compound & space group & system & method & remark & result \\
\hline
Ge & Fd$\bar{3}$m, cubic & substitutional C on the Ge site at a perfect screw dislocation, Burgers vector 1/2⟨110⟩, line along ⟨110⟩, core structure: glide set, reconstructed with a double period, one defect per 16.1 Å of line & HSE06 on r²SCAN geometries & the same calculation in r2SCAN missed its lab check in Si; an electronic state is unsure & defect–dislocation binding energy at E$_{F}$ = E$_{V}$ + 0.17 eV, positive for attraction 0.28 eV; defect–dislocation binding energy at E$_{F}$ = E$_{V}$ + 0.42 eV, positive for attraction 0.28 eV \\
HfO2/SiO2 on Si(001) & - & Si atom (bonded to 4 Si at 2.34 to 2.38 Å; 2.7 Å from the defect's centre; 1.8 Å into the Si from the Si/SiO2 interface at the channel's upper face) at interstitial H (charge -1; 0.9 Å into the Si from the Si/SiO2 interface at the channel's upper face) in a stack & HSE06 ΔSCF & atoms' shifts narrowly missed their lab check; one small model of the interface; the frozen core made Si's shifts 12% too large in test molecules & Si 2p binding energy shift with respect to the same atom without the defect -0.82 eV \\